The (210) surface of MgIr8Ga7 (space group Pm-3m) was studied in r²SCAN, where its γ$_{surf}$ equals 1.83 J/m2.
Al$_4$GaN$_5$ (102) (space group P2$_1$) was studied in r2SCAN+rVV10, where its γ$_{surf}$ equals 2.50 J/m2.
W$_4$TiC$_5$ (010) (space group Amm2) was studied in r²SCAN, where its γ$_{surf}$ equals 2.96 J/m2.
Within r²SCAN, Co$_2$Si (013) (space group Pnma) is found to have a γ$_{surf}$ of 2.08 J/m2.
The (100) surface of Ca2Eu(BO3)2 (space group C2/c) was studied in r²SCAN, where its γ$_{surf}$ equals 0.80 J/m2.
InZn$_2$CuTe$_2$Se$_2$ (001) (space group C2) was studied in r2SCAN+rVV10, where its γ$_{surf}$ equals 0.56 J/m2.
GaCo$_2$Ta$_2$Sb (100) (space group P$\bar{4}$m2) (treated as non-magnetic) was studied in r2SCAN+rVV10, where its γ$_{surf}$ equals 2.79 J/m2.
Within r²SCAN, TlPO$_3$ (103) (space group P$\bar{4}$2$_1$c) is found to have a γ$_{surf}$ of 0.22 J/m2.
Within r²SCAN, YKCs$_2$H$_6$ (10$\bar{1}$) (space group P2$_1$) is found to have a γ$_{surf}$ of 0.24 J/m2.
Within r²SCAN, ZrPbBa$_2$O$_6$ (01$\bar{1}$8) (space group R$\bar{3}$) is found to have a γ$_{surf}$ of 1.14 J/m2.
Within r²SCAN, Be$_5$Cu$_{15}$Mg$_{13}$ (0001) (space group P3m1) is found to have a γ$_{surf}$ of 0.87 J/m2.
Within r²SCAN, the (100) surface of Pt6Al3Ge2Si (space group P21) is found to have a γ$_{surf}$ of 0.71 J/m2.
The (011) surface of Na2TaNbTe4 (space group Pmmn) was studied in r2SCAN+rVV10, where its γ$_{surf}$ equals 0.58 J/m2.
AlHg$_2$CuTe$_4$ (230) (space group Pmn2$_1$) was studied in r2SCAN+rVV10, where its γ$_{surf}$ equals 0.32 J/m2.
Within r²SCAN, AlTc$_2$Ti (110) (space group Fm$\bar{3}$m) is found to have a γ$_{surf}$ of 2.20 J/m2.
Within r²SCAN, AlGd (130) (space group Pbcm) is found to have a γ$_{surf}$ of 1.22 J/m2.